Formula	Case	Functional	Remark	Result
Langmuir–Hinshelwood step cyclo[C(CH2)CHCHCHCH](a) + O(a) → cyclo[C(CH)CHCHCHCH](a) + OH(a) over Ir(211)	-	harmonic transition-state theory on r2SCAN+rVV10//rev-vdW-DF2	the same calculation in rev-vdW-DF2 missed its lab check on barriers	log10 of the forward reaction rate per site in s⁻¹ at unit coverages and 200 °C -4.2; log10 of the forward reaction rate per site in s⁻¹ at unit coverages and 300 °C -1.2; log10 of the forward reaction rate per site in s⁻¹ at unit coverages and 400 °C 0.9; log10 of the reverse rate coefficient in s⁻¹ per surface site at 300 °C, for unit coverages of the reacting species 2.0
the reaction CC(O)O* → CO2* + C* on Rh(211)	-	harmonic transition-state theory on RPBE//rev-vdW-DF2	-	log10 of the forward rate constant in s⁻¹ at 200 °C 6.2; log10 of the forward rate constant in s⁻¹ at 300 °C 7.6; log10 of the forward rate constant in s⁻¹ at 400 °C 8.6; log10 of the reverse rate coefficient in s⁻¹ per surface site at 300 °C, for unit coverages of the reacting species 7.0
Br atom transfer from adsorbed SiBr2Cl2 to the Si-terminated NbSi2(10-12) surface, leaving SiBrCl2*	-	harmonic transition-state theory on RPBE//rev-vdW-DF2	the reactant is unbound in this method, so this means little	log10 of the forward rate constant in s⁻¹ at 200 °C 6.4; log10 of the forward rate constant in s⁻¹ at 300 °C 7.5; log10 of the forward rate constant in s⁻¹ at 400 °C 8.3
the reaction Al(Me-amd)(CH3)2* → Al(CH3)2* + Me-amd* on Ru(10-11)	Me-amd: N,N'-dimethylacetamidinate	harmonic transition-state theory on r2SCAN+rVV10//rev-vdW-DF2	the same calculation in rev-vdW-DF2 missed its lab check on barriers	log10 of the forward rate constant in s⁻¹ at 200 °C 8.3; log10 of the forward rate constant in s⁻¹ at 300 °C 9.2; log10 of the forward rate constant in s⁻¹ at 400 °C 9.8; log10 of the reverse rate coefficient in s⁻¹ per surface site at 300 °C, for unit coverages of the reacting species 5.6; log10 of the reaction probability per incident gas molecule at 300 °C 0.0
NH* + * → H* + N* on W(110), with * a surface site	-	harmonic transition-state theory on RPBE//rev-vdW-DF2	-	log10 of the forward rate constant in s⁻¹ at 200 °C 1.7; log10 of the forward rate constant in s⁻¹ at 300 °C 3.7; log10 of the forward rate constant in s⁻¹ at 400 °C 5.2; log10 of the reverse rate coefficient in s⁻¹ per surface site at 300 °C, for unit coverages of the reacting species 0.6
reaction CHCHC* → C2H2* + C* on Si-terminated hexagonal MoSi2(10-11)	-	harmonic transition-state theory on optB88-vdW//rev-vdW-DF2	the same calculation in rev-vdW-DF2 missed its lab check on barriers; the saddle has no imaginary mode on a rigid slab; the barrier may be too low, as DFT didn't follow the whole path	log10 of the forward rate constant in s⁻¹ at 200 °C -3.9; log10 of the forward rate constant in s⁻¹ at 300 °C -0.8; log10 of the forward rate constant in s⁻¹ at 400 °C 1.3; log10 of the reverse rate coefficient in s⁻¹ per surface site at 300 °C, for unit coverages of the reacting species 0.7
CH3NCH2* → CH3N* + CH2* on Al-terminated Al3Ta(110)	-	harmonic transition-state theory on optB88-vdW//rev-vdW-DF2	the same calculation in rev-vdW-DF2 missed its lab check on barriers	log10 of the forward rate constant in s⁻¹ at 200 °C 4.5; log10 of the forward rate constant in s⁻¹ at 300 °C 6.2; log10 of the forward rate constant in s⁻¹ at 400 °C 7.4; log10 of the reverse rate coefficient in s⁻¹ per surface site at 300 °C, for unit coverages of the reacting species -1.9; log10 of the reaction probability per incident gas molecule at 300 °C 0.0
dissociation of adsorbed Mo(OH)N into adsorbed MoON and H on Mo/N-terminated β-Mo2N(001)	-	harmonic transition-state theory on optB88-vdW//rev-vdW-DF2	the same calculation in rev-vdW-DF2 missed its lab check on barriers	log10 of the forward rate constant in s⁻¹ at 200 °C 1.6; log10 of the forward rate constant in s⁻¹ at 300 °C 3.6; log10 of the forward rate constant in s⁻¹ at 400 °C 5.0; log10 of the reverse rate coefficient in s⁻¹ per surface site at 300 °C, for unit coverages of the reacting species 0.8
BHBr2* → BBr2* + H* on Mo(111)	-	harmonic transition-state theory on RPBE//rev-vdW-DF2	only an estimate, as no saddle converged; a reactant or product has no intact minimum; further bonds break past the saddle	log10 of the forward rate constant in s⁻¹ at 200 °C 6.6; log10 of the forward rate constant in s⁻¹ at 300 °C 7.7; log10 of the forward rate constant in s⁻¹ at 400 °C 8.6; log10 of the reaction probability per incident gas molecule at 300 °C 0.0
reaction tmeda* → CH3N(CH2)CH2CH2N(CH3)CH3* + H* on Al/Ni-terminated NiAl(110)	tmeda: tetramethylethylenediamine	harmonic transition-state theory on optB88-vdW//rev-vdW-DF2	the same calculation in rev-vdW-DF2 missed its lab check on barriers	log10 of the forward rate constant in s⁻¹ at 200 °C -0.5; log10 of the forward rate constant in s⁻¹ at 300 °C 1.8; log10 of the forward rate constant in s⁻¹ at 400 °C 3.5; log10 of the reverse rate coefficient in s⁻¹ per surface site at 300 °C, for unit coverages of the reacting species 5.4; log10 of the reaction probability per incident gas molecule at 300 °C -4.1
reaction cyclo[CH2CHCHCHCHCH]* → C6H6* + H* on Al-terminated γ-TiAl(110)	-	harmonic transition-state theory on optB88-vdW//rev-vdW-DF2	the same calculation in rev-vdW-DF2 missed its lab check on barriers	log10 of the forward rate constant in s⁻¹ at 200 °C 6.7; log10 of the forward rate constant in s⁻¹ at 300 °C 7.9; log10 of the forward rate constant in s⁻¹ at 400 °C 8.8; log10 of the reverse rate coefficient in s⁻¹ per surface site at 300 °C, for unit coverages of the reacting species -1.7
dissociation step C2(a) → 2 C(a) on Mo3Si(110) with an outermost Si layer	-	harmonic transition-state theory on optB88-vdW//rev-vdW-DF2	the same calculation in rev-vdW-DF2 missed its lab check on barriers	log10 of the forward rate constant in s⁻¹ at 200 °C -5.4; log10 of the forward rate constant in s⁻¹ at 300 °C -2.2; log10 of the forward rate constant in s⁻¹ at 400 °C 0.1; log10 of the reverse rate coefficient in s⁻¹ per surface site at 300 °C, for unit coverages of the reacting species 10.0
elementary step PH* → H* + P* on the Si-terminated (011) facet of PtSi (indexed in the cell with b < a < c)	-	harmonic transition-state theory on r2SCAN+rVV10//rev-vdW-DF2	the same calculation in rev-vdW-DF2 missed its lab check on barriers	log10 of the forward rate constant in s⁻¹ at 200 °C 7.1; log10 of the forward rate constant in s⁻¹ at 300 °C 8.1; log10 of the forward rate constant in s⁻¹ at 400 °C 8.8; log10 of the reverse rate coefficient in s⁻¹ per surface site at 300 °C, for unit coverages of the reacting species 5.7
reaction Ni(cyclo[CCHCHCHCH])(NO)* → Ni(NO)* + cyclo[CCHCHCHCH]* on Ni/Si-terminated NiSi(111)	-	harmonic transition-state theory on r2SCAN+rVV10//rev-vdW-DF2	the same calculation in rev-vdW-DF2 missed its lab check on barriers	log10 of the forward rate constant in s⁻¹ at 200 °C -2.5; log10 of the forward rate constant in s⁻¹ at 300 °C 0.5; log10 of the forward rate constant in s⁻¹ at 400 °C 2.6; log10 of the reverse rate coefficient in s⁻¹ per surface site at 300 °C, for unit coverages of the reacting species -0.4
reaction Ni(Me-amd)2* → Ni(Me-amd)* + Me-amd* on Si-terminated NiSi2(111)	Me-amd: N,N'-dimethylacetamidinate	harmonic transition-state theory on optB88-vdW//rev-vdW-DF2	the same calculation in rev-vdW-DF2 missed its lab check on barriers	log10 of the forward rate constant in s⁻¹ at 200 °C 7.2; log10 of the forward rate constant in s⁻¹ at 300 °C 8.3; log10 of the forward rate constant in s⁻¹ at 400 °C 9.0; log10 of the reverse rate coefficient in s⁻¹ per surface site at 300 °C, for unit coverages of the reacting species 0.4; log10 of the reaction probability per incident gas molecule at 300 °C 0.0
surface reaction CH3CHCHC_ads → CH3CCHC_ads + H_ads on IrAl(110), Al/Ir termination	-	harmonic transition-state theory on rev-vdW-DF2	this method missed its lab check on barriers	log10 of the forward rate constant in s⁻¹ at 200 °C 4.3; log10 of the forward rate constant in s⁻¹ at 300 °C 5.9; log10 of the forward rate constant in s⁻¹ at 400 °C 7.0; log10 of the reverse rate coefficient in s⁻¹ per surface site at 300 °C, for unit coverages of the reacting species 4.1